Calculated properties

## In<sub>6</sub>GaN<sub>7</sub> (No. 160)
SevenNet-0 (machine-learned potential) results
elastic stiffness c44: 44.06 GPa
ν<sub>VRH</sub>: 0.312
hardness (Vickers, empirical estimate): 7.649 GPa
longitudinal sound velocity v<sub>l</sub> (polycrystalline): 5.322 km/s
aggregate shear-wave velocity V<sub>S</sub>: 2.784 km/s
elastic Debye temperature θ<sub>D</sub>: 371.5 K

## CaAl<sub>2</sub>TiO<sub>6</sub> (No. 123)
MACE-MPA-0 (machine-learned potential) results
elastic stiffness c44: 104.5 GPa
ν<sub>VRH</sub>: 0.245
longitudinal sound velocity v<sub>l</sub> (polycrystalline): 9.186 km/s
aggregate shear-wave velocity V<sub>S</sub>: 5.335 km/s
elastic Debye temperature θ<sub>D</sub>: 823.8 K

## MnFe<sub>2</sub>Pd<sub>3</sub> (No. 123)
PET-OMat-S (machine-learned potential) results
elastic stiffness c44: 86.96 GPa

## NiCuAl3 (P-3m1)
EAM (force field) results
elastic stiffness c44: 17.44 GPa
ν<sub>VRH</sub>: 0.443
longitudinal sound velocity v<sub>l</sub> (polycrystalline): 4.878 km/s
aggregate shear-wave velocity V<sub>S</sub>: 1.560 km/s
elastic Debye temperature θ<sub>D</sub>: 210.5 K